Calculated properties

With MACE-MPA-0 (machine-learned potential), we obtain for LaLuO3 [R-3] an elastic stiffness coefficient c44 of 52.35 GPa, a Poisson's ratio νH in the Hill approximation of 0.315, a polycrystalline longitudinal sound velocity of 4.969 km/s, a transverse wave speed cT in a polycrystalline solid of 2.581 km/s and a Debye temperature (elastic) of 344.6 K. Calculations on tetragonal LaNiGeN [P4/nmm, no. 129] with DFT-r2SCAN yield a unit cell dimension a of 3.852 Å, a cell parameter along the c axis of 8.638 Å, a calculated density of 7.364 g/cm3, an average nearest-neighbor distance of 2.149 Å and a minimum distance between any two atoms of 1.922 Å. Calculations on trigonal Sr₅TaSb₃O₁₅ [P3m1, no. 156] with DFT-HSE06 (remark: doubtful: the cell and its end members may not have kept one structure) yield a ΔH_mix relative to Sr₅Ta₄O₁₅ (P3̄m1) and Sr₅Sb₄O₁₅ (P3̄m1) of -4.858 meV atom⁻¹. Calculations on Cl substituting for S (ClS) in trigonal W₂SSeTe₂ [P3m1, no. 156] (site fraction 1/4) with MACE-MPA-0+D3(BJ) (machine-learned potential) yield a substitution energy E_sub of 0.6 eV. Calculations on a (110) slab of tetragonal MnNi₂Al₃ [P4/mmm, no. 123] (slab thickness = 7.9 Å) with DFT (LDA) yield a magnetic moment of 0.5 μB/atom. With HSE06+D3, we obtain for trigonal Sc₂S₃ [P3̄m1, no. 164] a unit cell dimension a of 3.717 Å, a cell parameter along the c axis of 9.125 Å, a calculated density of 2.831 g/cm3, an average nearest-neighbor distance of 2.518 Å and a mean layer spacing of 9.125 Å. When Sc2S3 (orthorhombic, Fddd) is measured, the density is 2.91 g/cm³ (298 K). With DFT-HSE06, we obtain for orthorhombic Zr₂AuC [Cmcm, no. 63] a DOS within ~0.2 eV of EF of 0.434 states/eV per atom. Calculations on orthorhombic SrAu₂SiSe₄ [I222, no. 23] with HISS yield an electron effective mass of 0.26 m_e. With DFT-r2SCAN, we obtain for a (010) slab of monoclinic BaAu₄As₂ [C2/m, no. 12] (slab thickness = 13.2 Å) an average nearest-neighbor distance of 2.623 Å, a film thickness (nucleus to nucleus) of 12.51 Å and a minimum distance between any two atoms of 2.420 Å. With DFT-PBEsol, we obtain for a neutral Mg-on-Se antisite in a sheet of CaMgP2Se6 (30-atom cell) a geometric thickness (center to center of the outermost atoms) of 4.332 Å and a largest displacement magnitude among host-lattice atoms of 0.759 Å. With DFT-PBEsol, we obtain for the (001) surface of YbAu3 [Pmmn] (15.6 Å film) (remark: doubtful) a DOS within ~0.2 eV of EF of 3.067 states/eV per atom. Calculations on Mg substituting for Hf (MgHf) in tetragonal Hf₂Ge [I4/mcm, no. 140] (site fraction 1/16) with DFT-PBEsol yield a substitution energy E_sub of 1.8 eV. With DFT-HSE06, we obtain for neutral interstitial Rb (Rbᵢ) in tetragonal RbAuC₂ [P4/mmm, no. 123] (supercell size: 32 atoms) a computed width of the largest electronic gap close to EF of 2.842 eV and a computed highest occupied to lowest unoccupied eigenvalue gap of 0.000 eV. Calculations on Br substituting for I (5-fold site) in CsCaI3 [Cmcm] (1 in 18) with BEEF-vdW yield a computed width of the largest electronic gap close to EF of 3.651 eV and a computed highest occupied to lowest unoccupied eigenvalue gap of 3.651 eV. Calculations on Cu2Al [P-3m1] with DFT-r2SCAN yield a V/N of 12 Å^3/atom. With optB88-vdW, we obtain for Sn substituting for Po (SnPo) in cubic La₄PoTe₃ [Pm3̄m, no. 221] (site fraction 1/4) (remark: doubtful: it includes the strain energy of another functional's geometry) a substitution energy E_sub of 0.5 eV.